Computed values

compound	space group	functional	result
Fr$_2$IF	P4/nmm, #129	r2SCAN shifted to the HSE06 gap + spin-orbit coupling	refractive index at long wavelengths 1.71; electronic permittivity 2.94; refractive index at 589 nm 1.75; birefringence at long wavelengths 0.012; birefringence at 589 nm 0.014; Abbe number 29
Y2InBi	Cmcm	r2SCAN+rVV10	states at the Fermi level per eV per atom of its element (Y 4d) 0.75; states at the Fermi level per eV per atom of its element (In 5s) 0.015; states at the Fermi level per eV per atom of its element (In 5p) 0.27; states at the Fermi level per eV per atom of its element (Bi 6s) 0.001; states at the Fermi level per eV per atom of its element (Bi 6p) 0.063
Rb$_2$LiGeBr$_5$	Cmc2$_1$, #36	r2SCAN+rVV10	hole mass (along a) 0.95 m_e; hole mass (along c) 1.7 m_e; hole mass (along b) 2.8 m_e
K$_6$ZnBi$_5$	Pmmn, #59	r2SCAN+rVV10	plasma frequency 1.09 eV; rms Fermi velocity 2.91 ×10⁵ m/s; resistivity times mean free path 141 ×10⁻¹⁶ Ω m²; lowest plasma frequency 0.13 eV; highest plasma frequency 1.88 eV; resistivity times mean free path along best axis 47.8 ×10⁻¹⁶ Ω m²
LiZrPdTl	F$\bar{4}$3m, #216	r2SCAN shifted to the HSE06 gap	direct absorption at 589 nm 59 per μm; efficiency of an ideal solar cell 0.5 μm thick by direct absorption 12.1 %
Ta$_5$Nb$_4$Rh$_2$	C2/m, #12	r²SCAN	states at the Fermi level per eV per atom of its element (Ta 5d) 0.50; states at the Fermi level per eV per atom of its element (Nb 4d) 0.53; states at the Fermi level per eV per atom of its element (Rh 4d) 0.33
ZrGa	Cmcm, #63	r²SCAN	field gradient Vzz (Zr) 1.95 ×10²¹ V/m²; field gradient's asymmetry (Zr) 0.66; quadrupole coupling size (Zr) 8.31 MHz; highest NQR line (Zr) 2.33 MHz; field gradient Vzz (Ga) 2.48 ×10²¹ V/m²; field gradient's asymmetry (Ga) 0.97
C8H8ClNO	Cc	HSE06	calculated least direct gap 4.60 eV; calculated band gap with spin-orbit coupling 4.55 eV
MgZrMo	P4/nmm, #129	r²SCAN	volume 20 Å³/atom
Sc$_3$C$_4$	P4/mnc, #128	r²SCAN	elastic constant (C11) 288 GPa; elastic constant (C12) 64.9 GPa; elastic constant (C13) 71.8 GPa; elastic constant (C33) 289 GPa; elastic constant (C44) 68.5 GPa; elastic constant (C66) 112 GPa
CaFeRuGe2	I-4m2	r²SCAN	magnetisation 0.34 T; spin polarisation at Fermi level -6 %
Li4Au5	I4/mmm	r²SCAN	resistivity times mean free path along worst axis 21.8 ×10⁻¹⁶ Ω m²
BaPtGe2	Cmcm	r²SCAN	resistivity times mean free path along worst axis 49.8 ×10⁻¹⁶ Ω m²
C$_{16}$H$_{12}$I$_2$MnN$_8$	C2/c, #15	r2SCAN+rVV10	other spins edge below the valence band top 0.98 eV; other spins edge above the conduction band bottom 0.07 eV
Mg$_5$Sn$_3$	Cmmm, #65	r²SCAN	unscreened plasma energy of free electrons 4.57 eV; least unscreened plasma energy over polarisations 3.95 eV; lowest plasmon 12.67 eV; plasmonic quality −ε1/ε2 at 633 nm 0.30; sunlight absorbed by an opaque piece 33 %; daylight through a 10 nm film 12 %
SrCo$_2$(PO$_4$)$_2$	P$\bar{1}$, #2	r2SCAN+U	bulk modulus 87 GPa